Crystal, Space group, Case, Functional, Remark, Result
a 5-layer stack of MoS2 in AbA CaC AbA BcB CbC stacking, -, "sites lettered from the bottom, anions in capitals", r2SCAN+rVV10, not checked against measurements, interlayer E_bind (per interface) 22.19 meV/Å^2; electrostatic potential jump from the vacuum below to the vacuum above -57.7 mV; 2D electric polarization along the upward surface normal -0.511 pC/m
individual Ge atom on an uncovered TiN(100) substrate, -, -, r2SCAN+rVV10, not checked against measurements; the program warned about an electronic state, ΔE_ads from the free atom (negative = exothermic) -3.616 eV
polar orthorhombic (Pca21) ZrO2 with Al on 6.25% of the cation sites and Ta on 6.25% of the cation sites, -, "stress-free, one quasi-random Zr28Al2Ta2O64 cell", r2SCAN+rVV10, not checked against measurements, arithmetic mean of the Voigt and Reuss bulk moduli 193 GPa; Hill-averaged shear modulus 100 GPa
amorphous In-Ga-Zn oxide (In:Ga:Zn = 1:1:4), -, "O atom (bonded to 1 In and 3 Zn; 3.39 Å from the defect) at an O vacancy holding one H (charge -1; as H on metal; the missing O was bonded to 1 Ga and 2 Zn; nearest metals Zn at 1.6 Å, Zn at 1.7 Å, Zn at 2.1 Å, Zn at 2.2 Å and Zn at 3.3 Å)", HSE06 on r2SCAN geometries, "such values missed their lab check; a learned potential made the glass; it may ionize in a larger cell; metals trap two of the electrons, and in HSE06 such forms are almost never as stable as charge +1; includes a lasting rearrangement of the glass", ¹⁷O QCC (C_Q) -3.26 MHz
amorphous InGaZnO4 of low density (5.53 g/cm³), -, "O atom (bonded to 1 Ga and 3 Zn; 2.66 Å from the defect) at an O vacancy (charge +2; the missing O was bonded to 2 Ga and 3 Zn; nearest metals Zn at 2.1 Å, Ga at 2.2 Å, Zn at 2.4 Å, Zn at 2.4 Å and Ga at 2.8 Å)", r2SCAN, such values missed their lab check; a learned potential made the glass; includes a lasting rearrangement of the glass, ¹⁷O QCC (C_Q) -2.68 MHz; EFG tensor asymmetry 0.52
cubic GaP, -, "W dopant on a Ga site, net spin 2 μB at charge +1 and 1 μB at charge 0", r2SCAN, -, configuration coordinate displacement ΔQ for the +1/0 transition 0.97 amu^½ Å; largest atomic displacement between the +1 and 0 charge states 0.03 Å
diamond cubic Si, Fd-3m, "B on Si's site next to In on Si's site, net spin 1 μB at charge -1 and 0 μB at charge -2", HISS, the pair isn't bound at some charges, configuration coordinate displacement ΔQ for the -1/-2 transition 1.66 amu^½ Å; largest atomic displacement between the -1 and -2 charge states 0.12 Å
perovskite SrZrO3, -, "(111) film at +2% biaxial strain, space group P21/c", LDA, not checked against measurements, ΔE_strain relative to the unstrained structure 42.3 meV per formula unit; mean biaxial stress (negative if compressive) 5.3 GPa